At the GGA-PBEsol level, Li2LaAgI6 (P-3m1) shows an elastic constant C11 of 16.32 GPa, an elastic constant C12 of 13.37 GPa, an elastic constant C13 of 5.92 GPa, an elastic constant C33 of 15.75 GPa and an elastic constant C44 of -0.50 GPa. At the GGA-PBEsol level, ordered K1.5Na0.5MoO4 (No. 164) shows an elastic constant C11 of 45.45 GPa, an elastic constant C12 of 20.99 GPa, an elastic constant C13 of 11.77 GPa, an elastic constant C33 of 77.15 GPa and an elastic constant C44 of 3.74 GPa. At the PET-MAD-S 1.6 (machine-learned potential) level, CsAuC2 (No. 131) shows an elastic constant C11 of 180.3 GPa, an elastic constant C12 of 0.87 GPa, an elastic constant C13 of 8.07 GPa, an elastic constant C33 of 16.98 GPa and an elastic constant C44 of -0.38 GPa. According to MACE-MPA-0 (machine-learned potential), InCuOS (No. 166) has an elastic constant C11 of 131.5 GPa, an elastic constant C12 of 99.11 GPa, an elastic constant C13 of 67.01 GPa, an elastic constant C33 of 142.4 GPa and an elastic constant C44 of 20.58 GPa. According to GFN1-xTB (tight binding), Pd7Au (No. 225) has an elastic constant C11 of 137.1 GPa, an elastic constant C12 of 145.2 GPa and an elastic constant C44 of 26.54 GPa. According to HSE, LaRh2Li4 (No. 139) (remark: doubtful: the cell is unstable against strain in DFT) has an elastic constant C11 of 31.64 GPa, an elastic constant C12 of 92.73 GPa, an elastic constant C13 of 45.34 GPa, an elastic constant C33 of 116.3 GPa and an elastic constant C44 of -17.63 GPa. According to PET-OMat-S (machine-learned potential), ordered ScTaSn0.75Ge0.25 (No. 107) (remark: doubtful: the cell is unstable against strain in DFT) has an elastic constant C11 of 223.8 GPa, an elastic constant C12 of 17.65 GPa, an elastic constant C13 of 62.16 GPa, an elastic constant C33 of 198.6 GPa and an elastic constant C44 of 42.36 GPa. At the PET-MAD-S 1.6+D3(BJ) (machine-learned potential) level, CsNaSeF6 (P312) shows an elastic constant C11 of 33.27 GPa, an elastic constant C12 of 23.91 GPa, an elastic constant C13 of 16.81 GPa, an elastic constant C33 of 32.33 GPa and an elastic constant C44 of 9.05 GPa. According to PET-OMat-S (machine-learned potential), RuCu2Ti (No. 216) (remark: doubtful: the cell is unstable against strain in DFT) has an elastic constant C11 of 149.4 GPa, an elastic constant C12 of 176.5 GPa and an elastic constant C44 of 73.05 GPa. According to SOGGA11, HfMoSi2C4 (No. 156) (remark: doubtful: the cell is unstable against strain in DFT) has an elastic constant C11 of 334.3 GPa, an elastic constant C12 of 136.4 GPa, an elastic constant C13 of 116.7 GPa, an elastic constant C33 of 412.3 GPa and an elastic constant C44 of -118.3 GPa. At the PET-OMAD-S (machine-learned potential) level, Cs2HgSnSe4 (No. 82) shows an elastic constant C11 of 40.50 GPa, an elastic constant C12 of 22.71 GPa, an elastic constant C13 of 12.16 GPa, an elastic constant C33 of 18.20 GPa and an elastic constant C44 of 5.52 GPa. According to MACE-MPA-0 (machine-learned potential), TaIrNiAl (No. 160) (remark: doubtful) has an elastic constant C11 of 191.4 GPa, an elastic constant C12 of 234.0 GPa, an elastic constant C44 of 76.44 GPa and a highest zone-center phonon frequency of the computed cell of 277.4 cm-1. According to SevenNet-l3i5 (machine-learned potential), ordered Cd0.5Zn0.5Al0.5In1.5O4 (No. 160) (remark: doubtful: the cell is unstable against strain in DFT) has an elastic constant C11 of 190.6 GPa, an elastic constant C12 of 151.3 GPa, an elastic constant C13 of 102.4 GPa, an elastic constant C33 of 185.8 GPa and an elastic constant C44 of 2.77 GPa. At the PET-OMAD-S (machine-learned potential) level, BaNiS3 (No. 194) shows an elastic constant C11 of 83.84 GPa, an elastic constant C12 of 37.73 GPa, an elastic constant C13 of 27.59 GPa, an elastic constant C33 of 77.44 GPa and an elastic constant C44 of -4.64 GPa. At the SevenNet-l3i5 (machine-learned potential) level, Fe2RuCd3 (No. 123) (remark: doubtful: it relaxed to a cell whose proportions differ from the given one's by over 8%) shows an elastic constant C11 of 138.5 GPa, an elastic constant C12 of 166.2 GPa, an elastic constant C13 of 120.4 GPa, an elastic constant C33 of 168.7 GPa and an elastic constant C44 of 60.49 GPa. At the PET-OMat-S (machine-learned potential) level, B3Al2N3P2 (R3m) shows an elastic constant C11 of 297.1 GPa, an elastic constant C12 of 119.8 GPa, an elastic constant C13 of 33.28 GPa, an elastic constant C33 of 221.2 GPa and an elastic constant C44 of -85.80 GPa. At the SevenNet-l3i5 (machine-learned potential) level, Pt3AuInSn (P3m1) shows an elastic constant C11 of 165.0 GPa, an elastic constant C12 of 161.3 GPa, an elastic constant C13 of 133.4 GPa, an elastic constant C33 of 207.3 GPa and an elastic constant C44 of 3.88 GPa. According to SevenNet-0 (machine-learned potential), Cs4OBrI (No. 107) has an elastic constant C11 of 19.26 GPa, an elastic constant C12 of 4.32 GPa, an elastic constant C13 of 6.23 GPa, an elastic constant C33 of 18.08 GPa and an elastic constant C44 of -0.07 GPa. At the HISS level, Mg3GaN3 (No. 123) shows an elastic constant C11 of 267.4 GPa, an elastic constant C12 of 6.62 GPa, an elastic constant C13 of 46.37 GPa, an elastic constant C33 of 307.1 GPa and an elastic constant C44 of -2.49 GPa. At the PET-OMat-S (machine-learned potential) level, SrCuPtGa2 (I-4m2) shows an elastic constant C11 of 105.9 GPa, an elastic constant C12 of 26.80 GPa, an elastic constant C13 of 59.16 GPa, an elastic constant C33 of 86.11 GPa and an elastic constant C44 of -65.26 GPa. According to rVV10, Re3S5Se (P3m1) (remark: doubtful: the cell is unstable against strain in DFT) has an elastic constant C11 of 32.20 GPa, an elastic constant C12 of 58.62 GPa, an elastic constant C13 of 28.57 GPa, an elastic constant C33 of 55.87 GPa and an elastic constant C44 of 15.33 GPa. At the GGA-PBEsol level, Co4FeNi3 (Im-3m) (remark: doubtful: the cell is unstable against strain in DFT) shows an elastic constant C11 of 178.8 GPa, an elastic constant C12 of 238.3 GPa and an elastic constant C44 of 157.8 GPa. According to PET-MAD-S 1.6 (machine-learned potential), ordered Zr0.5Ti0.5TaSi (No. 99) (remark: doubtful: the cell is unstable against strain in DFT) has an elastic constant C11 of 162.3 GPa, an elastic constant C12 of 190.1 GPa, an elastic constant C13 of 70.69 GPa, an elastic constant C33 of 328.8 GPa and an elastic constant C44 of 70.35 GPa. At the GGA-PBEsol level, MoRuNiAl (F-43m) (remark: doubtful: the cell is unstable against strain in DFT) shows an elastic constant C11 of 203.9 GPa, an elastic constant C12 of 250.9 GPa and an elastic constant C44 of 96.36 GPa. According to HSE, MoTiAl2 (No. 123) (remark: doubtful: the cell is unstable against strain in DFT) has an elastic constant C11 of 150.6 GPa, an elastic constant C12 of 223.3 GPa, an elastic constant C13 of 97.87 GPa, an elastic constant C33 of 271.0 GPa and an elastic constant C44 of 117.2 GPa. At the PET-MAD-S 1.6 (machine-learned potential) level, ZrTiMo2Si2 (P4mm) (remark: doubtful: the cell is unstable against strain in DFT) shows an elastic constant C11 of 208.2 GPa, an elastic constant C12 of 208.3 GPa, an elastic constant C13 of 73.48 GPa, an elastic constant C33 of 348.5 GPa and an elastic constant C44 of 76.32 GPa. At the HSE level, Mo2RuCu (No. 225) (remark: doubtful: the cell is unstable against strain in DFT) shows an elastic constant C11 of 207.5 GPa, an elastic constant C12 of 288.9 GPa and an elastic constant C44 of 84.33 GPa. According to PBEsol+D3, Ca2HgP2 (No. 139) has an elastic constant C11 of 81.88 GPa, an elastic constant C12 of 35.31 GPa, an elastic constant C13 of 5.67 GPa, an elastic constant C33 of 113.7 GPa and an elastic constant C44 of -3.26 GPa. At the SevenNet-l3i5 (machine-learned potential) level, ScNbO4 (I41/a) (remark: doubtful: the cell is unstable against strain in DFT) shows an elastic constant C11 of 290.0 GPa, an elastic constant C12 of 136.2 GPa, an elastic constant C13 of 70.02 GPa, an elastic constant C33 of 194.0 GPa and an elastic constant C44 of 11.62 GPa. At the GAM level, divanadium carbide (V2C) (No. 166) (remark: doubtful: the cell is unstable against strain in DFT) shows an elastic constant C11 of 340.6 GPa, an elastic constant C12 of 134.4 GPa, an elastic constant C13 of 148.9 GPa, an elastic constant C33 of 346.4 GPa and an elastic constant C44 of -81.65 GPa. At the GGA-PBEsol level, Si4GePd3 (R3) shows an elastic constant C11 of 166.4 GPa, an elastic constant C12 of 141.7 GPa, an elastic constant C13 of 110.5 GPa, an elastic constant C33 of 173.1 GPa and an elastic constant C44 of 54.69 GPa. At the PET-OMat-S (machine-learned potential) level, Zr3NiIn2 (No. 164) (remark: doubtful: the cell is unstable against strain in DFT) shows an elastic constant C11 of 134.0 GPa, an elastic constant C12 of 114.2 GPa, an elastic constant C13 of 74.85 GPa, an elastic constant C33 of 165.9 GPa and an elastic constant C44 of 7.41 GPa.